Computed values

formula, space group, system, method, remark, result
LiYNiSi, F-43m, -, r2SCAN, -, calculated band-gap energy 0.74 eV
Zn4SeS2Te, Cm, +3.6% uniaxial strain along [100], PBEsol, without LO-TO splitting, highest Γ-point phonon frequency 288 cm^-1
Nb4SiCN2, Pmm2, -, HSE06, -, electronic density of states near the Fermi level (within about 0.2 eV) 0.245 states/eV per atom
3R-copper indium oxide, -, -0.75% [11-20] uniaxial strain, HSE06, -, lowest zone-center optical phonon frequency (negative if imaginary) 125.8 cm^-1